DFT results

According to DFT (PBEsol), Ti4IrAu in P4/mmm has a calculated bandgap energy of 0.00 eV.
At the PET-OMat-S (machine-learned potential) level, Mg₄PbP₂Sb₂ in P4/mmm (remark: without LO-TO splitting) shows a highest-frequency Γ mode without LO–TO splitting of 356 cm⁻¹.
According to revTPSS, ZrMo₆P₄ in P-6m2 (lattice parameters set to ZrFe₆P₄ values) has a N(E) within ~0.4 eV of E_F of 0.656 states/eV per atom.
At the TPSS level, B2 RhAl in Pm-3m ((110)-plane biaxial strain: -1%) shows a N(E) within ~0.2 eV of E_F of 0.288 states/eV per atom, an average electron speed at the Fermi level of 5.441 10⁵ m/s, a ΔE vs. the undeformed cell of 3.411 meV per atom and a mean in-plane stress (negative in compression) of -4.181 GPa.
According to LC-ωPBE, NaLiHgTe₂ in I-4m2 has a calculated bandgap energy of 5.34 eV.
According to HSE06+BSE, Ac₂O₃ in P-3m1 has a real part of the complex refractive index at 589 nm with excitonic effects of 2.186.
At the DFT (PBEsol) level, Ca2CoPt3 in R-3m (remark: not the ground state) shows a lowest optical phonon frequency at Γ (imaginary shown as negative) of 80.80 cm⁻¹.
At the HSE06 hybrid DFT level, CuZn in Pmmn (remark: doubtful: it relaxed to a cell whose proportions differ from the given one's by over 8%) shows a N(E) within ~0.2 eV of E_F of 0.204 states/eV per atom and an average electron speed at the Fermi level of 14.02 10⁵ m/s.